DFT results

According to r2SCAN+U, Cu$_2$AsO$_4$ (Pnma) has an E$_{hull}$ (compound itself excluded from the hull) of 37 meV/atom.
At the r²SCAN level, Sc$_4$Ga$_4$Ti$_7$GeNb$_4$Sb$_4$O$_{48}$ (Cm) shows an E$_{hull}$ (compound itself excluded from the hull) of 28 meV/atom and a cohesive energy of 6.02 eV per atom.
At the r2SCAN+rVV10 level, LiMg$_2$Sc$_2$AsS$_4$ (C2/m) shows an E$_{hull}$ (compound itself excluded from the hull) of 71 meV/atom.
According to r²SCAN, KZnGa$_3$P$_4$ (R3m) has an E$_{hull}$ (compound itself excluded from the hull) of 77 meV/atom and a cohesive energy of 3.18 eV per atom.
At the r²SCAN level, Fe$_8$OsAl$_6$Si$_9$ (P$\bar{1}$) shows an E$_{hull}$ (compound itself excluded from the hull) of 43 meV/atom and a cohesive energy of 4.83 eV per atom.
At the r²SCAN level, ScTa$_3$O$_6$ (P6$_3$/mcm) shows an E$_{hull}$ (compound itself excluded from the hull) of 38 meV/atom.
According to r2SCAN+rVV10, SrZn$_2$Sb$_2$ (Pnma) has an E$_{hull}$ (compound itself excluded from the hull) of 18 meV/atom.
According to r2SCAN+rVV10, YBiO$_4$ (C2/c) (remark: with spin-orbit coupling) has an E$_{hull}$ (compound itself excluded from the hull) of 43 meV/atom.
According to r2SCAN+U, Mg4NiO5 (R-3m) has an E$_{hull}$ (compound itself excluded from the hull) of 39 meV/atom.
At the HSE06+D3 level, AgBiTeSe (R3m) shows an E$_{hull}$ (compound itself excluded from the hull) of 17 meV/atom.
At the r²SCAN level, LaSeS (P2$_1$/c) shows an E$_{hull}$ (compound itself excluded from the hull) of -13 meV/atom.
According to r²SCAN, Pt8Ir2Te3Se17 (Pm) has an E$_{hull}$ (compound itself excluded from the hull) of 28 meV/atom.
At the r²SCAN level, CsGaP$_2$ (P2$_1$) shows an E$_{hull}$ (compound itself excluded from the hull) of 14 meV/atom.
According to r²SCAN, SrPbLa2Ni2Ru2O12 (#1) has an E$_{hull}$ (compound itself excluded from the hull) of 1 meV/atom.
According to r²SCAN, Sc$_3$Zr$_4$Tc$_{16}$Zn (P3m1) has an E$_{hull}$ (compound itself excluded from the hull) of 36 meV/atom and a density of states at the Fermi energy of 0.90 per eV per atom.
According to r2SCAN+U, Bi$_2$FeGaO$_6$ (Pc) has an E$_{hull}$ (compound itself excluded from the hull) of 30 meV/atom.
At the r2SCAN+U level, Cs$_3$CuO$_3$ (P$\bar{1}$) shows an E$_{hull}$ (compound itself excluded from the hull) of 37 meV/atom.
According to r²SCAN, Li$_3$Ba$_2$AgTe$_4$ (Pmc2$_1$) has an E$_{hull}$ (compound itself excluded from the hull) of 25 meV/atom.
At the r²SCAN level, NaMnSe$_2$ (R$\bar{3}$m) shows an E$_{hull}$ (compound itself excluded from the hull) of -6 meV/atom and a density of states at the Fermi energy of 0.40 per eV per atom.
According to r2SCAN+rVV10, ordered Mg$_{0.5}$Cd$_{0.5}$S (P3m1) has an E$_{hull}$ (compound itself excluded from the hull) of 29 meV/atom.
At the r2SCAN+U level, Cr$_2$Ti$_2$O$_7$ (P$\bar{1}$) shows an E$_{hull}$ (compound itself excluded from the hull) of 18 meV/atom.
According to r2SCAN+D4, Li$_4$Ag$_2$PoTe$_2$ (P$\bar{3}$m1) (remark: with spin-orbit coupling) has an E$_{hull}$ (compound itself excluded from the hull) of 73 meV/atom.
According to r²SCAN, IrZnGa$_2$ (P4$_2$nm) has an E$_{hull}$ (compound itself excluded from the hull) of 23 meV/atom.
At the r²SCAN level, Ca$_2$Al$_3$Zr$_{14}$N$_{19}$ (P3m1) shows an E$_{hull}$ (compound itself excluded from the hull) of 26 meV/atom, a cohesive energy of 6.72 eV per atom and a density of states at the Fermi energy of 0.11 per eV per atom.
According to r2SCAN+U, WO3 (I-42d) has an E$_{hull}$ (compound itself excluded from the hull) of 25 meV/atom.
At the r²SCAN level, CsPdTe (Pnma) shows an E$_{hull}$ (compound itself excluded from the hull) of -6 meV/atom and a density of states at the Fermi energy of 0.26 per eV per atom.
According to r2SCAN+rVV10, Sr$_3$Ca$_6$Sn$_2$GeS$_{12}$ (P3m1) has an E$_{hull}$ (compound itself excluded from the hull) of 33 meV/atom.
According to r²SCAN, Pb$_2$DyTaO$_6$ (P2$_1$/c) (remark: with spin-orbit coupling) has an E$_{hull}$ (compound itself excluded from the hull) of 51 meV/atom.
According to r2SCAN+rVV10, HgZn$_2$Be$_7$Te$_{10}$ (C2) has an E$_{hull}$ (compound itself excluded from the hull) of 23 meV/atom and a cohesive energy of 3.22 eV per atom.
According to r²SCAN, Ti$_3$P$_2$Se (P6$_3$/mmc) has an E$_{hull}$ (compound itself excluded from the hull) of 56 meV/atom and a density of states at the Fermi energy of 0.56 per eV per atom.
At the r²SCAN level, Sr$_3$LaTi$_4$N$_8$ (Cmm2) shows an E$_{hull}$ (compound itself excluded from the hull) of 26 meV/atom and a density of states at the Fermi energy of 0.25 per eV per atom.
According to r2SCAN+rVV10, Ir3Ge2Te (Pnma) (remark: with spin-orbit coupling) has an E$_{hull}$ (compound itself excluded from the hull) of 159 meV/atom.